First-principles data

Calculations on a shorted capacitor of polar (Pca21) Hf0.5Zr0.5O2 (001) between O-ended RuO2(100) electrodes (8 cation planes thick, ordered alloy, rutile RuO2 strained to fit the film, abrupt single-domain model, polarization counted from cubic fluorite, with 1 O added for each outermost cation at its top interface, polarized away from the top interface, at the interface that the polarization points away from) with r2SCAN+rVV10 (remark: not checked against measurements; the film reconstructed here) yield an interfacial Zr–Ru contact density (Zr in the film, Ru in the electrode) of 5.0 per nm², a smallest interatomic separation between film-side Zr and electrode-side Ru of 3.26 Å, an average Zr(film)–Ru(electrode) bond length of 3.35 Å, an interfacial Hf–Ru contact density (Hf in the film, Ru in the electrode) of 3.8 per nm², a smallest interatomic separation between film-side Hf and electrode-side Ru of 3.42 Å and an average Hf(film)–Ru(electrode) bond length of 3.60 Å.